compound  space group  case  theory  remark  result  observed
ZrGeO4(110)  #141  slab thickness = 7.1 Å  r2SCAN meta-GGA  -  ionization potential 7.99 eV  -
γ-CsPbI3  Pnma  -  HSE12  -  calculated band gap 3.50 eV  -
YMn2Si(11-20)  #160  slab thickness = 11.5 Å  DFT (PBEsol)  -  density of states within about 0.2 eV of the Fermi level 0.825 states/eV per atom; spin polarisation near the Fermi level 5.87 %; largest spin moment on one atom 2.014 μB  -
SrPbHf2O6  #38  N substituting for O (site 4 of 4), on 1 of 18 sublattice sites  r2SCAN meta-GGA  -  calculated widest gap near the Fermi level 2.404 eV; calculated gap between filled and empty levels 1.224 eV  -
ordered Sc0.5In0.5N(010)  #51  slab thickness = 8.1 Å  vdW-DF-cx  doubtful: it includes the strain energy of another functional's geometry  surface energy 2.34 J/m2  -
La2NiO4  #64  Pb substituting for La, x_Pb = 25%  DFT (PBEsol)  -  density of states within about 0.4 eV of the Fermi level 0.233 states/eV per atom; spin polarisation near the Fermi level -8.12 %; net spin moment of the cell 1.849 μB; largest spin moment on one atom 0.758 μB  -
K2CdSnS4  C2  I substituting for S (site 2 of 2), 6.25% I  HSE06 hybrid DFT  -  calculated widest gap near the Fermi level 1.250 eV; calculated gap between filled and empty levels 1.012 eV; net spin moment of the cell 1 μB; largest spin moment on one atom 0.198 μB  undoped K2CdSnS4 (monoclinic): band gap 2.2 eV
ordered CdSe0.4Te0.6(100)  #44  slab thickness = 6.7 Å  HSE06 hybrid DFT  -  calculated band gap 2.25 eV  bulk CdSe0.4Te0.6 (alloy): band gap 1.32 eV (minimum of gap versus composition)
Sc8C3O  #166  -  r2SCAN+SOC  -  density of states within about 0.4 eV of the Fermi level 0.592 states/eV per atom  -
BaLa2Se3  P-3m1  neutral Ba-on-La antisite, 24-atom cell, from the pure elements  DFT-LDA  doubtful: it includes the strain energy of another functional's geometry  formation energy -0.12 eV  -
scheelite LiYF4  -  -  r2SCAN+SOC  -  calculated smallest direct gap 8.950 eV  band gap 10.3 eV (scheelite, single crystal)
KInBr3  #147  Si substituting for In (site 2 of 2), on 1 of 8 sublattice sites  r2SCAN meta-GGA  -  lattice constant a 8.566 Å; lattice constant c 10.94 Å; mean distance from the doped site to its 4 nearest neighbours 2.522 Å; change in volume per atom -0.023 %  -
Fe2Si  #164  Nb substituting for Fe (next to 2 Fe and 6 Si), on 1 of 24 sublattice sites  PET-OMat-S (machine-learned potential)  -  substitution energy 1.45 eV  -
Zn2Cd2SSeTe2  #81  -  r2SCAN meta-GGA  -  formation energy -0.67 eV/atom  -
YSc3Cu4  P4/mmm  Ti substituting for Sc (site 1 of 3), 1 in 12  DFT (PBEsol)  -  substitution energy 0.63 eV  -
TaW3S7Te  #156  neutral S interstitial, 36-atom simulation cell  DFT-LDA  doubtful: the cells may differ in a second way, such as a distortion that only some of them made, so their differences needn't come from the stated change  density of states within about 0.4 eV of the Fermi level 0.223 states/eV per atom  -
Pb5SSe3Te(100)  #107  slab thickness = 8.7 Å  r2SCAN meta-GGA  -  ionization potential 4.70 eV  -
Mg2Ge  #129  Pb substituting for Mg (12-fold site), on 1 of 16 sublattice sites  r2SCAN meta-GGA  -  substitution energy 1.40 eV  -
CuZn8(110)  #139  slab thickness = 11.4 Å  HSE06 hybrid DFT  doubtful  density of states within about 0.2 eV of the Fermi level 0.279 states/eV per atom  -
Y5ScN6(010)  #12  slab thickness = 5.1 Å  DFT (PBEsol)  -  calculated band gap 0.00 eV  -
Sc5PtAu4  #123  -  DFT (PBEsol)  -  volume 18.6 Å³/atom  -
Sr9In3O2  P-3m1  Ca substituting for Sr (12-fold site), 1 in 18  HISS  -  density of states within about 0.4 eV of the Fermi level 0.558 states/eV per atom  -
Li2NbO3  #12  Sb substituting for Nb, on 1 of 6 sublattice sites  r2SCAN+D3(BJ)  -  calculated widest gap near the Fermi level 2.178 eV; calculated gap between filled and empty levels 0.909 eV  -
Ca2MgS3(11-20)  #164  slab thickness = 9.7 Å  PET-OMat-S (machine-learned potential)  -  surface energy 0.85 J/m2  -
Hf3S2Se3Te  #8  -  rVV10  -  formation energy -1.32 eV/atom  -
SrCu7O12  #204  Zn substituting for Cu (4-fold site), on 1 of 14 sublattice sites  DFT (PBEsol)  -  substitution energy -0.82 eV  -
Ga2B3P5  #44  neutral P-site vacancy (next to 3 B), 30-atom supercell, referenced to the pure elements  vdW-DF3-opt2  doubtful: it includes the strain energy of another functional's geometry  formation energy 2.72 eV  -
Rb2CuCl2Br2  #14  Ag substituting for Cu, on 1 of 4 sublattice sites  HSE06 hybrid DFT  doubtful  net spin moment of the cell 4 μB; largest spin moment on one atom 0.560 μB  -
MgTiPd  #129  -  AM05  doubtful  density of states within about 0.4 eV of the Fermi level 0.566 states/eV per atom  -
YAuAl  #62  Pt substituting for Au, on 1 of 8 sublattice sites  HSE06 hybrid DFT  -  density of states within about 0.4 eV of the Fermi level 0.427 states/eV per atom  -
Pd3NiSi4  Pm  Ga substituting for Si (site 2 of 4), 1 in 16  r2SCAN meta-GGA  -  substitution energy -0.35 eV  -
MgZrNi2  #123  -  PET-OMat-S (machine-learned potential)  -  volume 15.3 Å³/atom  -